Calculated properties

| Compound | Symmetry | System | Method | IP [eV] |
|---|---|---|---|---|
| RhPS | Pca21 | (010) surface | r2SCAN+rVV10 | 5.68 |
| InSbTe3 | No. 62 | (001) surface | r2SCAN+rVV10 | 5.10 |
| stibioclaudetite (SbAsO3) | No. 14 | (010) surface | r2SCAN+rVV10 | 6.07 |
| In3O4 | No. 227 | (111) surface | r²SCAN | 4.86 |
| CsTa3O8 | Cmcm | (010) surface | r²SCAN | 5.15 |
| MgGa2N2 | No. 166 | (10-14) surface | r²SCAN | 4.04 |
| As2Te2Se | No. 166 | (0001) surface | r2SCAN+rVV10 | 4.98 |
| ZnTe2 | Pa-3 | (100) surface | r2SCAN+rVV10 | 4.79 |
| CuAmO2 | No. 194 | (10-10) surface | r2SCAN+U | 4.03 |
| Cu2MgGeTe4 | I-42m | (001) surface | r2SCAN+rVV10 | 4.91 |
| LiMoOBr2F3 | P-1 | (001) surface | r2SCAN+rVV10 | 7.70 |
| Li2SrGeS4 | No. 121 | (100) surface | r²SCAN | 6.66 |